Calculations on ruthenium on the titanium site (6-fold site) in TiO (titanium monoxide) [P-62m, #189] (1 out of 18) with r2SCAN meta-GGA yield an a-axis lattice constant of 5.001 Å, a unit-cell edge length c of 2.878 Å, an average distance from the dopant site to its 6 nearest neighbors of 2.228 Å and a ΔV/V (per-atom volumes) of 1.356 %.

Calculations on Y2VO5 [C2/c] with HSE06 hybrid DFT yield an a-axis lattice constant of 15.04 Å, a lattice constant b of 6.851 Å, a unit-cell edge length c of 10.29 Å and a β (conventional cell) of 121.8 deg.

Calculations on hafnium on the tantalum site in tantalum niobium silicide Ta2Nb4Si5 [C2/c, #15] (1 out of 8) with r2SCAN meta-GGA yield an a-axis lattice constant of 9.475 Å, a lattice constant b of 16.77 Å, a unit-cell edge length c of 5.222 Å, an average distance from the dopant site to its 8 nearest neighbors of 2.663 Å and a ΔV/V (per-atom volumes) of 0.500 %.

Calculations on Bi substituting for Sn in BaAu2SnS4 [C2221] (1 in 4) with r2SCAN meta-GGA yield an a-axis lattice constant of 6.731 Å, a lattice constant b of 11.14 Å, a unit-cell edge length c of 11.18 Å, an average distance from the dopant site to its 4 nearest neighbors of 2.666 Å and a ΔV/V (per-atom volumes) of 0.332 %.

With HSE06 hybrid DFT, we obtain for nitrogen on the oxygen site (site 2 of 2) in In2MgGeO6 [R3, #146] (1 out of 24) an a-axis lattice constant of 5.253 Å, a unit-cell edge length c of 13.88 Å, an average distance from the dopant site to its 4 nearest neighbors of 2.164 Å and a ΔV/V (per-atom volumes) of 0.693 %.

Calculations on aluminum on the tin site in Cu-Sn compound Cu10Sn3 [P6_3/m, #176] (1 out of 6) with r2SCAN meta-GGA yield an a-axis lattice constant of 7.206 Å, a unit-cell edge length c of 7.835 Å, an average distance from the dopant site to its 13 nearest neighbors of 2.686 Å and a ΔV/V (per-atom volumes) of -1.847 %.

Calculations on the potassium lead tin selenide K2PbSn2Se4 [C2/m, #12] with r2SCAN meta-GGA yield an a-axis lattice constant of 17.73 Å, a lattice constant b of 4.195 Å and a unit-cell edge length c of 8.626 Å.

Calculations on ordered Ga0.25Al0.75As0.5Sb0.5 [R3m, #160] with r2SCAN meta-GGA yield an a-axis lattice constant of 4.194 Å and a unit-cell edge length c of 41.15 Å.

With r2SCAN meta-GGA, we obtain for Ni15SiAl16 [Fm-3m, #225] an a-axis lattice constant of 11.50 Å.

Calculations on ordered Ga0.5Al0.5Bi [R3m, #160] with r2SCAN meta-GGA yield an a-axis lattice constant of 4.500 Å and a unit-cell edge length c of 22.03 Å.

Calculations on iridium on the rhodium site in rhodium zinc germanide Rh2ZnGe [P4/mmm, #123] (1 out of 16) with r2SCAN meta-GGA yield an a-axis lattice constant of 3.006 Å, a unit-cell edge length c of 6.016 Å, an average distance from the dopant site to its 14 nearest neighbors of 2.781 Å and a ΔV/V (per-atom volumes) of 0.127 %.

Calculations on cadmium on the copper site in Al2CuSe3I [Cm, #8] (dopant: Cd, 25%) with r2SCAN meta-GGA yield an a-axis lattice constant of 13.19 Å, a lattice constant b of 4.010 Å, a unit-cell edge length c of 7.052 Å, an average distance from the dopant site to its 4 nearest neighbors of 2.693 Å and a ΔV/V (per-atom volumes) of 3.443 %.